At the r²SCAN level, a neutral H interstitial (H_i) in SrPbTeO6 (space group P312, trigonal) (27-atom supercell) shows a largest shift of a host atom of 0.410 Å.
According to MS-PBEl, a neutral vacant La site (Va_La) (site 1 of 3) in Ca3La5 (space group P4/mmm, tetragonal) (32-atom supercell) has a density of states within about 0.4 eV of the Fermi level of 1.366 states/eV per atom.
According to HSE, a neutral Rh-on-Mo antisite defect (Rh_Mo) (site 2 of 3) in Nb6Mo5Rh (space group C2/m, monoclinic) (24-atom supercell) has a density of states within about 0.4 eV of the Fermi level of 0.394 states/eV per atom.
At the rVV10 level, In3Ga21Te10Br2S12 (space group P3) (close pair) (remark: doubtful) shows an interaction energy of the pair (negative for attraction) of 0.342 eV.
At the r²SCAN level, Ti4MnSe8 (space group F-43m, cubic) shows a formation energy of -1.26 eV/atom.
At the PBEsol+U level, a Ta dopant on a Ni site (Ta_Ni) in hexagonal perovskite barium nickelate (1 in every 6 substituted) shows a net spin moment of the cell of 1 μB and a largest spin moment on one atom of 0.908 μB.
At the r2SCAN+SOC level, a Sc dopant on a Ti site (Sc_Ti) in TiRhCu4 (space group F-43m, cubic) (1 in every 4 substituted) shows a substitution energy of -0.53 eV.
At the r²SCAN level, a Bi dopant on a Cu site (Bi_Cu) in Cu2SnTe3 (space group Cm, monoclinic) (1 in every 10 substituted) shows a density of states within about 0.4 eV of the Fermi level of 0.284 states/eV per atom.
According to GGA-PBEsol, a neutral Fe-on-Al antisite defect (Fe_Al) in Zr6FeAl2 (space group P-62m, hexagonal) (27-atom supercell) has a density of states within about 0.4 eV of the Fermi level of 1.105 states/eV per atom.
According to TASK, NaAcPb2Se3S (space group Imm2, orthorhombic) has a hole mass (harmonic mean over directions) of 0.294 m_e.
According to GGA-PBEsol, CsMnVCl6 (space group P312, trigonal) has a net magnetic moment of 0.78 μB/atom.
According to HSE12+SOC, the ordered Sc0.75Ga0.25N (010) surface (space group C2/m, monoclinic) (thickness t = 4.7 Å) has an ionization energy of 4.19 eV.
At the r2SCAN+D3(BJ)-ATM level, a Ti dopant on a Cu site (Ti_Cu) in chalcostibite copper antimony disulfide (space group Pnma, orthorhombic) (x_Ti = 12.5%) (remark: doubtful: the moment doesn't fit the electron count, so bands are partly filled on this k-mesh) shows a net spin moment of the cell of 0.778 μB and a largest spin moment on one atom of 0.593 μB.
At the HSE level, Cs4Na4Tl4Bi3Sb (space group R3m, rhombohedral) shows a density of 5.463 g/cm³, a mean distance to the nearest neighbour of 3.346 Å, a lattice constant a of 10.60 Å, a lattice constant c of 20.52 Å, a mean distance from Bi to its 6 nearest neighbours of 3.244 Å and a mean distance from Sb to its 6 nearest neighbours of 3.198 Å.
According to r²SCAN, CrCo4 (space group I4/m) (remark: doubtful) has a volume of 11.2 Å³/atom.
At the r2SCAN+SOC level, Si substituting for Sb in V6GeSb (space group Pm-3) (1 in 4) shows a density of states within about 0.4 eV of the Fermi level of 1.066 states/eV per atom.
According to HSE, a Zr dopant on a Ca site (Zr_Ca) in Ca2PtZn3Ga4 (space group P-4m2, tetragonal) (1 in every 8 substituted) (remark: doubtful) has a substitution energy of 0.65 eV.
According to SevenNet-l3i5 (machine-learned potential), Pb2Mg2As2O8ClF (space group C2, monoclinic) (remark: doubtful: the cell and its end members may not have kept one structure) has an energy of mixing from PbMgAsO4F and PbMgAsO4Cl in the C2/c structure of 8.075 meV/atom.
According to PET-MAD-S 1.6 (machine-learned potential), a Ge dopant on an Al site (Ge_Al) in Cr4AlB6 MAB phase (1 in every 4 substituted) has a substitution energy of 1.73 eV.
According to r²SCAN, KAgLa2Cd2F12 (space group P-6) has an energy of mixing from KLaCdF6 and AgLaCdF6 in the P-6 structure of 0.841 meV/atom.
At the LDA level, a neutral Cd-on-Te antisite defect (Cd_Te) (next to 2 Cd and 2 Zn) in Cd4ZnSeTe4 (space group I-4m2, tetragonal) (30-atom supercell, elemental reference states) (remark: doubtful: it includes the strain energy of another functional's geometry) shows a formation energy of 3.17 eV.
According to r²SCAN, SrAuP (space group Immm) has a lattice constant a of 4.335 Å, a lattice constant b of 7.527 Å, a lattice constant c of 8.525 Å, a density of 7.535 g/cm³, a mean distance to the nearest neighbour of 2.682 Å and a shortest distance between two atoms of 2.296 Å.
According to r²SCAN, a neutral vacant Pt site (Va_Pt) (12-fold site) in ScPt5P (space group P4/mmm, tetragonal) (28-atom supercell) has a density of states within about 0.4 eV of the Fermi level of 0.239 states/eV per atom.
According to HISS, the Nb4Sn3 (101) surface (space group I4/mmm, tetragonal) (thickness t = 10.6 Å) (remark: doubtful: it includes the strain energy of another functional's geometry) has a surface energy of 1.96 J/m2.